First-principles data

* Cs₄Pb₅ [#79]: DFT-HSE06 calculated Eg 1.08 eV
* LiTaO2 [P63/mmc]: r²SCANh calculated Eg 2.69 eV
* Sc₆OsSi [#200]: DFT-r2SCAN calculated Eg 0.00 eV
* Fe₅O₈ [#5]: DFT-r2SCAN calculated Eg 0.75 eV